First-principles data

formula, case, theory, remark, result
reaction Ti(N(CH3)2)4* → Ti(CH3NCH2)(N(CH3)2)3* + H* on Si-terminated C49-TiSi2(021) (axes a < c < b), -, r²SCAN+rVV10//rev-vdW-DF2, this method puts whole depositions too far uphill, reaction energy (each species adsorbed separately) -0.81 eV
extra Li atom in organosilicate glass (SiCOH) with CH2 as a quarter of its bridges, "charge +1 e, most stable site in each amorphous cell, cell-averaged", r2SCAN, the glass is a bond-switching model, Bader charge of Li 0.92 e; net spin moment 0 μB
[Fe(NH3)2(H2O)4]³⁺ + NH3 ⇌ [Fe(NH3)3(H2O)3]³⁺ + H2O in water, -, ωB97M-V/SMD//B3LYP-D4 with 12 explicit outer waters, this method missed its lab check; the method's mean absolute error on like measurements is 1.8 log units, log10 of the binding constant at 25 °C 2.1; standard Gibbs energy of reaction at 25 °C -12.0 kJ/mol
abstraction GeCl4(g) + SiH3(g) → GeCl3(g) + SiH3Cl(g), -, ωB97X-D3(BJ), -, reaction entropy at 298 K and 1 bar 21.2 J/(mol K); zero-point contribution to the reaction enthalpy 8.1 kJ/mol
"Cu2O(100) model of the Cu native oxide, with 5.6 bridging OH sites per nm²", "reaction C4H9S* + H2 → BuSH + H* at a full inhibitor layer of butanethiol (bound by BuSH + OH* → C4H9S* + H2O; 5.6 per nm²), surface cell area 1.43 nm², p = 10 Pa", transition-state theory on ωB97M-V//r²SCAN+rVV10, r2SCAN+rVV10 missed its lab check on layers' densities and losses; a higher saddle may lie on the way, "log10 of the net rate per site in s⁻¹, ignoring competing reactions (150 °C) -21.9; log10 of the net rate per site in s⁻¹, ignoring competing reactions (250 °C) -17.1; log10 of the net rate per site in s⁻¹, ignoring competing reactions (350 °C) -13.8; log10 of the net rate per site in s⁻¹, ignoring competing reactions (450 °C) -11.5"
MoF6 adsorbed on a free monolayer of WSe2, "coverage 0.66 per nm², intact", rev-vdW-DF2//r²SCAN+rVV10, "not checked against measurements; the gap nearly closes, so it's sensitive to the cell and method", adsorption energy (negative if bound) -0.38 eV
β-Ga2O3 (C2/m) with H on 1.67% of the O sites (9.5×10²⁰ cm⁻³), "periodic array of neutral dopants, site beside 3 Ga (1 of them tetrahedral), at the undoped r2SCAN lattice, site symmetry m, no spin-orbit coupling", TASK on r²SCAN geometries, "the same calculation in HSE06 missed its lab check; another form is close in energy, and other methods may prefer it", optical effective mass of the electrons 0.560 m_e; unscreened plasma energy 1.53 eV
bare molybdenum(110), "reaction Mo(C6H6)2 → C12H11Mo* + H* (by C-H scission) at a full inhibitor layer of acetic acid (bound by AcOH → C2H3O* + O* + ½ H2; 3.9 per nm²), 1.54 nm² supercell", r²SCAN+rVV10, -, reacting C-H distance at the transition state 1.53 Å; reacting H-Mo distance at the transition state 1.84 Å; reacting C-Mo distance at the transition state 2.41 Å
clean Si(001)-2×1 with rebonded SB steps, "reaction SiH4(g) → SiH3* + H* (dissociative adsorption) at two neighbouring rebonded atoms at a step's foot (bare Si and bare Si), 4.73 nm² cell", RPBE//r²SCAN+rVV10, "r2SCAN+rVV10 missed its lab check on barriers; a structure isn't fully relaxed; its electronic state is in doubt; the steps were kept buckled, though a level form with spins is lower in some methods", reverse barrier 1.93 eV
"thermal ALD of Ru on Ru(0001) from Ru(Me-amd)2(CO)2, then AlH3(N(CH3)3)", "doses: 10 Pa for 2 s then 100 Pa for 10 s, with 5 s purges, Me-amd: N,N'-dimethylacetamidinate", a mean-field microkinetic model on RPBE//rev-vdW-DF2 (worse than guessing on published processes), "this model missed its lab check; the model has no sink for the precursor's carbon, so any that stays limits growth; the cycles deposit an excess of the co-reactant's metal, with solid Ru2Al3 favoured; the co-reactant alone keeps depositing its own metal", net Ru growth per cycle (300 °C) 0.00 atoms/nm²; net Ru growth per cycle (400 °C) 0.00 atoms/nm²
amorphous In-Zn mixed oxide with a molar In-to-Zn ratio of 1:3, "Zn atom (bonded to 4 O; 3.41 Å from the defect) at an O vacancy holding one H (charge +1; as H on metal; the missing O was bonded to 2 In and 2 Zn; nearest metals In at 2.1 Å, Zn at 2.2 Å, In at 2.5 Å, Zn at 2.7 Å and Zn at 2.7 Å)", r2SCAN, such values missed their lab check; a learned potential made the glass, quadrupole coupling C_Q of ⁶⁷Zn -32.4 MHz; field-gradient asymmetry η 0.31
non-crystalline Si3N4 with 4.3 surface NH2 and 4.3 surface NH per square nanometer, "reaction N-H* + PCl3 → N-PCl2* + HCl, surface cell area 1.16 nm², p = 10 Pa", transition-state theory on optB88-vdW//r²SCAN+rVV10, r2SCAN+rVV10 missed its lab check on sticking probabilities; its edge-sharing tetrahedra may be unusually reactive; one patch of a glass that a learned potential made; the adsorbed by-product has given its proton to another atom; the slab has a lower form, log10 of the reverse rate constant in s⁻¹ (250 °C) -0.4